Sr3InO [Pm-3m], neutral Sr vacancy, 40-atom cell, from the pure elements by MACE-MPA-0 (machine-learned potential) → formation energy 1.47 eV
Ga2In2Se3Te [Cm], neutral tellurium-on-selenium antisite defect (site 2 of 3), supercell size: 48 atoms, reference: pure elements by r2SCAN+D3(BJ) → formation energy 0.65 eV